Simulation summary

According to DFT-r2SCAN, the Cu–Ga exchange defect in Heusler Cu₂GaSc (charge: 0) has a defect formation energy E_form of a closely spaced antisite pair of 0.93 eV.

At the DFT-r2SCAN level, the Ge–Mg exchange defect in cubic GeMg₂O₄ in Fd3̄m, No. 227 (charge: 0) shows a defect formation energy E_form of a closely spaced antisite pair of 2.57 eV.

According to r²SCAN+rVV10, the N–O exchange defect in monoclinic C₁₄H₈Cu₂N₆O in C2/c, No. 15 (charge: 0) has a defect formation energy E_form of a closely spaced antisite pair of -0.52 eV.

At the DFT-r2SCAN level, the B–Rh exchange defect in orthorhombic B₄Ca₂Rh₅ in Fmmm, No. 69 (charge: 0) shows a defect formation energy E_form of a closely spaced antisite pair of 2.45 eV.

At the DFT-r2SCAN level, Hf and Zr on each other's sites in HfZrMnIr in F-43m (charge: 0) shows a defect formation energy E_form of a closely spaced antisite pair of 0.00 eV.

According to DFT-r2SCAN, Bi and La on each other's sites in LaBiO4 in P21/c (charge: 0) has a defect formation energy E_form of a closely spaced antisite pair of 2.11 eV.

According to DFT-r2SCAN, the C–S exchange defect in monoclinic CS₂V₆ in C2/m, No. 12 (charge: 0) has a defect formation energy E_form of a closely spaced antisite pair of 2.40 eV.

At the r²SCAN+rVV10 level, the Sb–Sc exchange defect in monoclinic S₆Sb₃Sc in P2₁/m, No. 11 (charge: 0) shows a defect formation energy E_form of a closely spaced antisite pair of 0.49 eV.

At the DFT-r2SCAN level, the P–S exchange defect in monoclinic P₂S₆Sr₂ in P2₁/c, No. 14 (charge: 0) shows a defect formation energy E_form of a closely spaced antisite pair of 4.05 eV.

According to DFT-r2SCAN, the Cu–Mn exchange defect in stannite Cu₂MnSe₄Sn (charge: 0) has a defect formation energy E_form of a closely spaced antisite pair of 0.16 eV.

At the r²SCAN+rVV10 level, the Ga–Te exchange defect in hexagonal GaTe in P6₃/mmc, No. 194 (charge: 0) shows a defect formation energy E_form of a closely spaced antisite pair of 3.11 eV.

At the r²SCAN+rVV10 level, the Cd–Mg exchange defect in tetragonal Cd₃MgTe₄ in I4̄2m, No. 121 (charge: 0) shows a defect formation energy E_form of a closely spaced antisite pair of -0.01 eV.

At the DFT-r2SCAN level, the Ni–Se exchange defect in hexagonal NiSe in P6₃/mmc, No. 194 (charge: 0) shows a defect formation energy E_form of a closely spaced antisite pair of 4.71 eV.

At the DFT-r2SCAN level, the Mo–W exchange defect in tetragonal MoW₃ in P4/mmm, No. 123 (charge: 0) shows a defect formation energy E_form of a closely spaced antisite pair of 0.00 eV.

According to r²SCAN+U, Ni and Si on each other's sites in Ni2SiO4 in Fd-3m (charge: 0) has a defect formation energy E_form of a closely spaced antisite pair of 3.62 eV.

At the r²SCAN+rVV10 level, the Bi–La exchange defect in monoclinic Bi₃LaS₆ in P2₁/m, No. 11 (charge: 0) shows a defect formation energy E_form of a closely spaced antisite pair of 0.20 eV.

According to DFT-r2SCAN, the Bi–Ir exchange defect in monoclinic Bi₂IrO₆ in Pc, No. 7 (charge: 0) has a defect formation energy E_form of a closely spaced antisite pair of 1.59 eV.

At the DFT-r2SCAN level, the Ti–Zr exchange defect in cubic N₄Ti₃Zr in Pm3̄m, No. 221 (charge: 0) shows a defect formation energy E_form of a closely spaced antisite pair of -0.47 eV.

According to DFT-r2SCAN, the Ca–Sn exchange defect in orthorhombic Ca₂O₄Sn in Pbam, No. 55 (charge: 0) has a defect formation energy E_form of a closely spaced antisite pair of 2.12 eV.

According to DFT-r2SCAN, the P–Zr exchange defect in orthorhombic P₂Zr in Pnma, No. 62 (charge: 0) has a defect formation energy E_form of a closely spaced antisite pair of 3.33 eV.

At the DFT-r2SCAN level, the Mn–Sc exchange defect in cubic MnSc₂Se₄ in Fd3̄m, No. 227 (charge: 0) shows a defect formation energy E_form of a closely spaced antisite pair of 1.06 eV.

At the DFT-r2SCAN level, the O–P exchange defect in β-Li₃O₄P (charge: 0) (remark: ends as another defect, in which an exchanged atom lies far from the site that it was given) shows a defect formation energy E_form of a closely spaced antisite pair of 14.34 eV.

At the DFT-r2SCAN level, the Ba–Cu exchange defect in tetragonal BaCu₈P₄ in I4/m, No. 87 (charge: 0) (remark: ends as another defect, in which an exchanged atom lies far from the site that it was given) shows a defect formation energy E_form of a closely spaced antisite pair of 4.08 eV.

At the DFT-r2SCAN level, Mg and Si on each other's sites in Mg2SiO4 in Cmc21 (charge: 0) shows a defect formation energy E_form of a closely spaced antisite pair of 1.27 eV.

According to DFT-r2SCAN, the Al–Ga exchange defect in orthorhombic AlGaO₄Zn in Imma, No. 74 (charge: 0) has a defect formation energy E_form of a closely spaced antisite pair of -0.05 eV.

At the DFT-r2SCAN level, the Mo–Si exchange defect in α-MoSi₂ in I4/mmm, No. 139 (charge: 0) shows a defect formation energy E_form of a closely spaced antisite pair of 6.02 eV.

At the DFT-r2SCAN level, the Ge–Sn exchange defect in orthorhombic GeO₈Sn₃ in Immm, No. 71 (charge: 0) shows a defect formation energy E_form of a closely spaced antisite pair of -0.19 eV.

At the r²SCAN+U level, the Fe–Sb exchange defect in monoclinic F₂FeO₂Sb in C2/c, No. 15 (charge: 0) shows a defect formation energy E_form of a closely spaced antisite pair of 2.48 eV.

At the DFT-r2SCAN level, the Al–Pd exchange defect in tetragonal Al₂₁Pd₈ in I4₁/a, No. 88 (charge: 0) shows a defect formation energy E_form of a closely spaced antisite pair of 0.87 eV.

According to r²SCAN+rVV10, Ga and In on each other's sites in luzonite-type In3GaAs4 in P-43m (charge: 0) has a defect formation energy E_form of a closely spaced antisite pair of -0.06 eV.

At the r²SCAN+rVV10 level, the S–Se exchange defect in monoclinic La₆P₂SSe₃ in C2/m, No. 12 (charge: 0) shows a defect formation energy E_form of a closely spaced antisite pair of 0.12 eV.

According to DFT-r2SCAN, the Ba–Ru exchange defect in six-layer hexagonal BaO₃Ru (charge: 0) has a defect formation energy E_form of a closely spaced antisite pair of 7.15 eV.